First-principles data

When an unsupported (111) film with a thickness of 0.76 nm, made of cubic cobalt monosilicide (CoSi) (P2_13, no. 198) (non-symmetric slab of 12 atomic layers, top terminated by Co at 0.71 Å above the next Si plane, ordered N adsorbate layer at 3 atoms/nm² on that face) is calculated with PBEsol on rescaled r2SCAN geometries (remark: not checked against measurements), the adsorption energy per N atom (against ½ N2, negative if bound, without zero-point energy) is -0.30 eV.